Computed values

Within PBEsol+D3(BJ), Li6Cl4IBr (space group Cmmm) (remark: doubtful: the cell and its end members may not have kept one structure) is found to have an enthalpy of mixing ΔH_mix from the I4/mmm end members Li3Cl2Br and Li3Cl2I of 5.737 meV/atom.

HfZr2TiNbN5 (space group Imm2, No. 44) was studied in DFT (r2SCAN), where its formation energy per atom equals -1.80 eV/atom.

Within DFT-PBE, NiAg3 (space group P4/mmm, No. 123) is found to have a calculated band-gap energy of 0.00 eV.

Within DFT-PBE, the (010) facet of CoWP (space group Pnma, No. 62) (7.5 Å thin film) is found to have an avg. NN distance rNN of 2.292 angstrom, a slab thickness between the outermost nuclei of 5.822 angstrom and a shortest interatomic contact of 2.206 angstrom.

Within PBE+D3(BJ), CdSnTe3 (space group R3m) is found to have a mean density of states in a window of roughly ±0.2 eV centred on EF of 0.564 states/eV per atom.

Within PET-OMAD-S+D3(BJ) (machine-learned potential), Al3In5Ga2As10 (space group Pm) is found to have an atomic volume of 24.7 Å3/atom.

Within PET-MAD-S 1.6 (machine-learned potential), ordered PbTe0.25Se0.75 (space group Pm-3m, No. 221) is found to have an enthalpy of mixing ΔH_mix from the Fm-3m end members PbTe and PbSe of 29.81 meV/atom.

Within HSE06+D3(BJ), the (0001) facet of beta-Ge3N4 (7.8 Å thin film) is found to have an IP of 6.75 eV.